oxygen vacancy in amorphous mixed In–Mg oxide, metal ratio In:Mg = 5:1, average over sites by hybrid DFT (HSE06) (remark: a learned potential made the glass; probably too shallow; leaves out levels buried in the valence band, so may be too shallow; some of its traps are shallow in r2SCAN, and may ionise in a larger cell) → ε_def − E_CBM (occupied Kohn-Sham level), q = 0 -0.68 eV
a-In-Ge-O (In:Ge = 5:1) containing an H_i defect, average over sites by HSE06 (relaxed in HSE06) (remark: a learned potential made the glass; not checked against measurements; leaves out levels buried in the valence band, so may be too shallow; some of its traps are shallow in r2SCAN, and may ionise in a larger cell) → occupied single-particle defect level vs. conduction band minimum, q = -1, hydroxyl adjacent to two trapped electrons -1.07 eV
oxygen vacancy in 3:1:2 amorphous In-Mg-Zn oxide (In:Mg:Zn cation ratio), average over sites by HSE06 (relaxed in HSE06) (remark: a learned potential made the glass; probably too shallow; leaves out levels buried in the valence band, so may be too shallow; some of its traps are shallow in r2SCAN, and may ionise in a larger cell) → ε_def − E_CBM (occupied Kohn-Sham level), q = 0 -1.12 eV
oxygen vacancy in amorphous mixed In–Sn oxide, metal ratio In:Sn = 9:1, average over sites by DFT (r2SCAN) (remark: a learned potential made the glass; probably too shallow; leaves out levels buried in the valence band, so may be too shallow; some of its traps are shallow in r2SCAN, and may ionise in a larger cell) → ε_def − E_CBM (occupied Kohn-Sham level), q = 0 -0.22 eV